aluminum-doped 4H-SiC with a doping concentration of 10^17.5 cm⁻³, grown at 1500 °C and anion share 1
functional: r2SCAN
log10 p (cm^-3): 17.09
acceptor level E_A: 0.160 eV
thermodynamic supersaturation: -1.48 eV